{"compound": "CaLaGaGe", "space_group": "Amm2", "method": "r²SCAN", "crystal density [g/cm3]": 5.035, "mean nearest-neighbour (NN) spacing [Å]": 2.902, "lattice parameter a [Å]": 4.146, "b-axis lattice constant [Å]": 4.572, "unit-cell edge length c [Å]": 11.18, "mean Ge-site bond distance (CN = 2) [Å]": 2.633}
{"compound": "TiVO4", "space_group": "I-4m2", "method": "LDA", "magnetic moment [μB per atom]": 0.15}
{"compound": "CdZn4S2Se3", "space_group": "R3m", "system": "+2.4% biaxial strain in the (0001) plane", "method": "r²SCAN", "hole conductivity effective mass (directional harmonic mean) [m_0]": 0.425, "strain energy per atom [meV per atom]": 9.698, "direction-averaged in-plane stress σip (positive for tension) [GPa]": 2.867}
{"compound": "WPt3", "space_group": "R-3m", "method": "HISS", "N(E) within ~0.2 eV of EF [states/eV per atom]": 0.522, "arithmetic mean of the Voigt and Reuss shear moduli [GPa]": 44.02, "Hill-averaged Young's modulus [GPa]": 125.9, "single-crystal elastic constant C11 [GPa]": 393.1, "single-crystal elastic constant C12 [GPa]": 352.2, "single-crystal elastic constant C13 [GPa]": 178.7}
{"compound": "Th3P4-type La3Te4", "method": "r2SCAN+D4+SOC", "N(E) within ~0.4 eV of EF [states/eV per atom]": 0.791}
{"compound": "Hf5Mn4Cu", "space_group": "P4/mmm", "system": "+2.4% uniaxial strain along [110], other dimensions held", "method": "GGA-PBEsol", "N(E) within ~0.2 eV of EF [states/eV per atom]": 1.067, "spin polarization around the Fermi energy [%]": -38.31, "max. atomic spin moment ms [μB]": 0.966, "strain energy per atom [meV per atom]": 6.350, "σ (uniaxial, tension positive) [GPa]": 5.338}
{"compound": "PbHg5S6", "space_group": "P3m1", "method": "GGA-PBEsol", "remark": "doubtful", "mean nearest-neighbour (NN) spacing [Å]": 2.565, "unit-cell edge length c [Å]": 21.21}
{"compound": "Mo4AgGeC2", "space_group": "P-6m2", "method": "LDA", "N(E) within ~0.2 eV of EF [states/eV per atom]": 0.541}
{"compound": "C20H17N3O3", "space_group": "P1", "system": "at 1 GPa", "method": "optB86b-vdW", "calculated minimum direct energy gap [eV]": 2.859}
{"compound": "CrCo3", "space_group": "Pm-3m", "method": "BEEF-vdW", "single-crystal elastic constant C44 [GPa]": 187.9, "νH": 0.253, "vL (polycrystal) [km s⁻¹]": 7.082, "polycrystalline shear wave velocity [km s⁻¹]": 4.073, "θD^el [K]": 613.1}
{"compound": "zirconium pentatelluride", "space_group": "Cmcm", "system": "-0.75% uniaxial strain along [001]", "method": "PET-MAD-S 1.6+D3(BJ) (machine-learned potential)", "strain energy per atom [meV per atom]": 0.286, "σ (uniaxial, tension positive) [GPa]": -0.381}
{"compound": "Ti5Ir", "space_group": "C2/m", "method": "GGA-PBEsol", "formation energy from the elements [eV/atom]": -0.35}
{"compound": "Sr2FeCrSe6", "space_group": "Fm-3m", "method": "LDA", "magnetic moment [μB per atom]": 0.58}
{"compound": "Na3ClBr2", "space_group": "P-3m1", "method": "LDA", "single-crystal elastic constant C13 [GPa]": 20.79, "single-crystal elastic constant C33 [GPa]": 42.27, "single-crystal elastic constant C44 [GPa]": 20.44, "νH": 0.269, "vL (polycrystal) [km s⁻¹]": 3.916, "polycrystalline shear wave velocity [km s⁻¹]": 2.203}
{"compound": "C2Cl4N3P", "space_group": "Cmcm", "system": "at 0.5 GPa", "method": "HSE06+D3", "lattice parameter a [Å]": 7.105, "b-axis lattice constant [Å]": 12.78, "unit-cell edge length c [Å]": 8.604, "crystal density [g/cm3]": 2.030, "mean nearest-neighbour (NN) spacing [Å]": 1.552, "minimum first-shell distance around N [Å]": 1.304}
{"compound": "Cs2PbTe2", "space_group": "Ibam", "system": "+1.2% biaxial strain in the (001) plane", "method": "B1WC", "calculated minimum direct energy gap [eV]": 2.297}
{"compound": "SrLa2PbO6", "space_group": "R-3", "method": "MACE-MPA-0 (machine-learned potential)", "bulk modulus [GPa]": 84}
{"compound": "Mn3FeV2Al2", "space_group": "Fmmm", "method": "WC", "remark": "doubtful", "N(E) within ~0.2 eV of EF [states/eV per atom]": 0.694, "spin polarization around the Fermi energy [%]": -84.97, "max. atomic spin moment ms [μB]": 1.240}
{"compound": "V3CuN", "space_group": "Pm-3m", "method": "PET-OMat-S (machine-learned potential)", "bulk modulus [GPa]": 211}
{"compound": "cotunnite (PbCl2)", "space_group": "Pnma", "system": "+1.5% shear strain between [010] and [100]", "method": "r²SCAN", "mean nearest-neighbour (NN) spacing [Å]": 2.851, "minimum first-shell distance around Pb [Å]": 2.830, "distance from lead to the furthest atom in its first coordination sphere [Å]": 3.135}
{"compound": "GaSc2B2P4N", "space_group": "Imm2", "method": "PET-MAD-S 1.6 (machine-learned potential)", "bulk modulus [GPa]": 87}
{"compound": "BaBiN3", "space_group": "Pm-3m", "method": "LAK", "average volume per atom [Å3/atom]": 17.4}
{"compound": "C14 TaCo2", "system": "+1% biaxial strain in the (0001) plane, other dimensions held", "method": "mBEEF", "N(E) within ~0.4 eV of EF [states/eV per atom]": 1.307}
{"compound": "post-perovskite MgGeO3", "space_group": "Cmcm", "method": "r²SCAN", "formation energy from the elements [eV/atom]": -2.26, "lab value": "MgGeO3 (phase not stated): formation enthalpy = -1208.3 kJ/mol (298 K)"}